Calculated properties

[PBEsol on r2SCAN geometries] bare (111) face of Pt, one impact of a neutral 6.8 eV Xe atom, 30° off-normal incidence, aimed along a line 0.68 Å from one top-layer Pt atom and 1.95 Å from another, substrate temperature 0 K, at the instant of maximum force on the projectile (remark: not checked against measurements; one trajectory, not a mean): potential energy (relative to the slab at rest and the projectile far away) = 3.54 eV
[r²SCAN] bare Si(100), with buckled dimers (p(2×2)), one impact of a neutral 50 eV Ar atom, incident at 30° from the normal, on a line that passes 0.40 Å from Si 0.7 Å below the top and 1.33 Å from Si 1.4 Å below the top, slab at 0 K, at the moment of the greatest force on the projectile (remark: not checked against measurements; one trajectory, not a mean): potential energy (relative to the slab at rest and the projectile far away) = 20.62 eV
[PBEsol on r2SCAN geometries] bare (100) face of W, one impact of a neutral 8 eV He atom, incident along the normal, on a line that passes 1.45 Å from W at the top and 1.70 Å from W at the top, slab at 0 K, at the moment of the greatest force on the projectile (remark: not checked against measurements; one trajectory, not a mean): potential energy (relative to the slab at rest and the projectile far away) = 5.90 eV
[r²SCAN] graphite(0001), one impact of a neutral 42 eV Ar atom, incident along the normal, aimed at a point 0.1 Å from the highest C atom, on a line that passes 0.10 Å from C at the top and 1.36 Å from C at the top, slab at 0 K, at the moment of the greatest force on the projectile (remark: not checked against measurements; one trajectory, not a mean): potential energy (relative to the slab at rest and the projectile far away) = 20.26 eV
[RPBE on r2SCAN geometries] clean m-HfO2(-111), one impact of a neutral 5 eV F atom, incident along the normal, on a line that passes 0.80 Å from O 1.2 Å below the top and 1.59 Å from Hf 1.2 Å below the top, slab at 0 K, at the moment of the greatest force on the projectile (remark: not checked against measurements; one trajectory, not a mean): potential energy (relative to the slab at rest and the projectile far away) = 2.66 eV